Computed values

formula & space group & system & method & remark & result \\
\hline
Fe2La & Fd-3m, cubic & - & DFT (LDA) & - & electronic DOS in a window of about ±0.2 eV centered on the Fermi energy 1.176 states/eV per atom; spin polarization near the Fermi level -38.81 %; largest on-site spin moment 1.689 μ_B \\
ordered ScP0.25Sb0.75 & Cmmm, orthorhombic & - & mBEEF & - & electronic DOS in a window of about ±0.2 eV centered on the Fermi energy 0.143 states/eV per atom \\
FePb2 & I4/mcm, tetragonal & - & DFT (LDA) & - & electronic DOS in a window of about ±0.2 eV centered on the Fermi energy 0.827 states/eV per atom; spin polarization near the Fermi level -35.53 %; largest on-site spin moment 1.992 μ_B \\
Ni8SnGe & C2/m & on the lattice of Pd8SnGe & HSE03 & - & electronic DOS in a window of about ±0.2 eV centered on the Fermi energy 0.419 states/eV per atom; spin polarization near the Fermi level -17.35 %; largest on-site spin moment 1.016 μ_B \\
MoSi2Zr3 & Fmm2, orthorhombic & - & hybrid DFT (HSE06) & - & electronic DOS in a window of about ±0.2 eV centered on the Fermi energy 0.497 states/eV per atom \\
LaInAlGe2 & P3m1 & - & DFT-PBEsol & - & electronic DOS in a window of about ±0.2 eV centered on the Fermi energy 0.385 states/eV per atom \\
AgIrPt2 & Pmmm, orthorhombic & - & hybrid DFT (HSE06) & - & electronic DOS in a window of about ±0.2 eV centered on the Fermi energy 0.748 states/eV per atom; avg. Fermi velocity vF 3.882 10⁵ m/s; Hill-averaged shear modulus GH 79.90 GPa; E_Hill 214.7 GPa; νH 0.344; vL (polycrystal) 4.230 km/s \\
As3Ba & C2/m, monoclinic & (001) in-plane biaxial strain of +0.8% & DFT (r2SCAN) & - & electronic DOS in a window of about ±0.2 eV centered on the Fermi energy 0.048 states/eV per atom; strain energy Es 0.862 meV per atom; half-trace of the in-plane stress tensor (compression negative) 0.627 GPa \\
N4TiVZr2 & P3m1, trigonal & - & DFT (LDA) & - & electronic DOS in a window of about ±0.2 eV centered on the Fermi energy 0.526 states/eV per atom \\
CaMgZn & I4mm, tetragonal & at the lattice parameters of CaMgCu & SCAN & - & electronic DOS in a window of about ±0.2 eV centered on the Fermi energy 0.475 states/eV per atom; avg. Fermi velocity vF 6.646 10⁵ m/s \\
Ba2BrN2 & C2/c, monoclinic & uniaxially strained by -1.6% along [100] & DFT-PBEsol & - & electronic DOS in a window of about ±0.2 eV centered on the Fermi energy 0.438 states/eV per atom; strain energy Es 0.775 meV per atom; uniaxial stress (+ tensile, − compressive) -0.720 GPa \\
YAg4In & F-43m & - & optB88-vdW & doubtful: the average over energy may be far from the value at the Fermi level itself, and can even change the other way & electronic DOS in a window of about ±0.2 eV centered on the Fermi energy 0.161 states/eV per atom \\
Co4ScZr & F-43m, cubic & - & DFT-PBEsol & - & electronic DOS in a window of about ±0.2 eV centered on the Fermi energy 1.063 states/eV per atom; Hill-averaged shear modulus GH 88.99 GPa; E_Hill 231.7 GPa; elastic stiffness constant C11 285.9 GPa; elastic stiffness constant C12 149.7 GPa; elastic stiffness constant C44 106.4 GPa \\
MoNbTa4 & P3m1, trigonal & - & DFT (r2SCAN) & - & electronic DOS in a window of about ±0.2 eV centered on the Fermi energy 1.079 states/eV per atom; orientationally averaged unscreened plasma frequency 6.198 eV; bare in-plane plasma frequency ωp,ab 6.244 eV; bare c-axis plasma frequency ωp,c 6.104 eV; mean ρ0 × λ over crystal directions 6.860 10⁻¹⁶ Ω m²; bulk resistivity × MFP, basal plane 6.567 10⁻¹⁶ Ω m² \\
dhcp Pd & - & uniaxially strained by -0.8% along [11-20] & DFT (LDA) & - & electronic DOS in a window of about ±0.2 eV centered on the Fermi energy 2.198 states/eV per atom; avg. Fermi velocity vF 2.358 10⁵ m/s \\
CrB-type GeY & Cmcm, orthorhombic & uniaxially strained by -3.6% along [100] & DFT (r2SCAN) & - & electronic DOS in a window of about ±0.2 eV centered on the Fermi energy 0.512 states/eV per atom; avg. Fermi velocity vF 4.534 10⁵ m/s; uniaxial stress (+ tensile, − compressive) -4.396 GPa \\